- strontium calcium tin nitride (Sr2CaSnN) [P4/mmm, no. 123]: r2SCAN+rVV10 ε″ (interband, 3 eV) 7.1, ε″ (interband, 5 eV) 3.9